Q: What does a learned potential, on a structure that the potential relaxed and DFT didn't give for tetragonal BaCu2O4 (P4/mnc, no. 128)?
A: The mean atomic volume of the structure optimised with a machine-learned potential and not with DFT is 15.54 A^3/atom, the MLFF formation energy E_form of the MLFF-optimised structure without DFT re-optimisation is -1.368 eV atom⁻¹ and the machine-learned force field energy above the hull of competing phases (MLFF-optimised geometry, not optimised by DFT) is 61 meV/atom.

Task: estimate the a learned potential, on a structure that the potential relaxed and DFT didn't result for cubic Hf13Mo3N16 (Pm-3m, no. 221).
Answer: mean atomic volume of the structure optimised with a machine-learned potential and not with DFT 11.28 A^3/atom, MLFF formation energy E_form of the MLFF-optimised structure without DFT re-optimisation -1.570 eV atom⁻¹ and machine-learned force field energy above the hull of competing phases (MLFF-optimised geometry, not optimised by DFT) 85 meV/atom

Q: What does a learned potential, on a structure that the potential relaxed and DFT didn't give for cubic LiCu4Sb (F-43m, no. 216)?
A: The mean atomic volume of the structure optimised with a machine-learned potential and not with DFT is 13.94 A^3/atom, the MLFF formation energy E_form of the MLFF-optimised structure without DFT re-optimisation is -0.136 eV atom⁻¹ and the machine-learned force field energy above the hull of competing phases (MLFF-optimised geometry, not optimised by DFT) is 50 meV/atom.

Task: estimate the a learned potential, on a structure that the potential relaxed and DFT didn't result for cubic CuTaO3 (Im-3, no. 204).
Answer: mean atomic volume of the structure optimised with a machine-learned potential and not with DFT 10.99 A^3/atom, MLFF formation energy E_form of the MLFF-optimised structure without DFT re-optimisation -2.245 eV atom⁻¹ and machine-learned force field energy above the hull of competing phases (MLFF-optimised geometry, not optimised by DFT) 82 meV/atom

Task: estimate the a learned potential, on a structure that the potential relaxed and DFT didn't result for rhombohedral Rb2Y2S3 (R-3m, no. 166).
Answer: mean atomic volume of the structure optimised with a machine-learned potential and not with DFT 29.52 A^3/atom, MLFF formation energy E_form of the MLFF-optimised structure without DFT re-optimisation -1.837 eV atom⁻¹ and machine-learned force field energy above the hull of competing phases (MLFF-optimised geometry, not optimised by DFT) 66 meV/atom

Q: What does a learned potential, on a structure that the potential relaxed and DFT didn't give for rhombohedral GeB2O4 (R-3, no. 148)?
A: The mean atomic volume of the structure optimised with a machine-learned potential and not with DFT is 10.38 A^3/atom, the MLFF formation energy E_form of the MLFF-optimised structure without DFT re-optimisation is -2.246 eV atom⁻¹ and the machine-learned force field energy above the hull of competing phases (MLFF-optimised geometry, not optimised by DFT) is 103 meV/atom.

Task: estimate the a learned potential, on a structure that the potential relaxed and DFT didn't result for KNi2SiAs (P4/nmm).
Answer: mean atomic volume of the structure optimised with a machine-learned potential and not with DFT 18.77 A^3/atom, MLFF formation energy E_form of the MLFF-optimised structure without DFT re-optimisation -0.259 eV atom⁻¹ and machine-learned force field energy above the hull of competing phases (MLFF-optimised geometry, not optimised by DFT) 280 meV/atom

Task: estimate the a learned potential, on a structure that the potential relaxed and DFT didn't result for triclinic GdBi11S6O30 (P1, no. 1).
Answer: mean atomic volume of the structure optimised with a machine-learned potential and not with DFT 13.87 A^3/atom, MLFF formation energy E_form of the MLFF-optimised structure without DFT re-optimisation -1.431 eV atom⁻¹ and machine-learned force field energy above the hull of competing phases (MLFF-optimised geometry, not optimised by DFT) 99 meV/atom

Task: estimate the a learned potential, on a structure that the potential relaxed and DFT didn't result for tetragonal Ho16ScCo31Si32 (P-42m, no. 111).
Answer: mean atomic volume of the structure optimised with a machine-learned potential and not with DFT 14.54 A^3/atom, MLFF formation energy E_form of the MLFF-optimised structure without DFT re-optimisation -0.797 eV atom⁻¹ and machine-learned force field energy above the hull of competing phases (MLFF-optimised geometry, not optimised by DFT) 24 meV/atom

Q: What does a learned potential, on a structure that the potential relaxed and DFT didn't give for tetragonal Ti2Ru2Pt2Al (I4/mmm, no. 139)?
A: The mean atomic volume of the structure optimised with a machine-learned potential and not with DFT is 14.42 A^3/atom, the MLFF formation energy E_form of the MLFF-optimised structure without DFT re-optimisation is -0.785 eV atom⁻¹ and the machine-learned force field energy above the hull of competing phases (MLFF-optimised geometry, not optimised by DFT) is 74 meV/atom.

Q: What does a learned potential, on a structure that the potential relaxed and DFT didn't give for tetragonal Lu3V7C8 (I4/m, no. 87)?
A: The mean atomic volume of the structure optimised with a machine-learned potential and not with DFT is 11.48 A^3/atom, the MLFF formation energy E_form of the MLFF-optimised structure without DFT re-optimisation is -0.474 eV atom⁻¹ and the machine-learned force field energy above the hull of competing phases (MLFF-optimised geometry, not optimised by DFT) is 93 meV/atom.

Q: What does a learned potential, on a structure that the potential relaxed and DFT didn't give for triclinic K3Mo2O9H3 (P-1, no. 2)?
A: The mean atomic volume of the structure optimised with a machine-learned potential and not with DFT is 14.81 A^3/atom, the MLFF formation energy E_form of the MLFF-optimised structure without DFT re-optimisation is -1.884 eV atom⁻¹ and the machine-learned force field energy above the hull of competing phases (MLFF-optimised geometry, not optimised by DFT) is 35 meV/atom.

Q: What does a learned potential, on a structure that the potential relaxed and DFT didn't give for PbLa2O5 (Pnma)?
A: The mean atomic volume of the structure optimised with a machine-learned potential and not with DFT is 15.69 A^3/atom, the MLFF formation energy E_form of the MLFF-optimised structure without DFT re-optimisation is -2.728 eV atom⁻¹ and the machine-learned force field energy above the hull of competing phases (MLFF-optimised geometry, not optimised by DFT) is 67 meV/atom.

Q: What does a learned potential, on a structure that the potential relaxed and DFT didn't give for trigonal YIr2O6 (P-31m, no. 162)?
A: The mean atomic volume of the structure optimised with a machine-learned potential and not with DFT is 12.29 A^3/atom, the MLFF formation energy E_form of the MLFF-optimised structure without DFT re-optimisation is -1.619 eV atom⁻¹ and the machine-learned force field energy above the hull of competing phases (MLFF-optimised geometry, not optimised by DFT) is 110 meV/atom.

Task: estimate the a learned potential, on a structure that the potential relaxed and DFT didn't result for W3NiC2 (P-6m2).
Answer: mean atomic volume of the structure optimised with a machine-learned potential and not with DFT 11.55 A^3/atom, MLFF formation energy E_form of the MLFF-optimised structure without DFT re-optimisation 0.013 eV atom⁻¹ and machine-learned force field energy above the hull of competing phases (MLFF-optimised geometry, not optimised by DFT) 155 meV/atom

Task: estimate the a learned potential, on a structure that the potential relaxed and DFT didn't result for rhombohedral ScZrC (R3, no. 146).
Answer: mean atomic volume of the structure optimised with a machine-learned potential and not with DFT 16.88 A^3/atom, MLFF formation energy E_form of the MLFF-optimised structure without DFT re-optimisation -0.521 eV atom⁻¹ and machine-learned force field energy above the hull of competing phases (MLFF-optimised geometry, not optimised by DFT) 184 meV/atom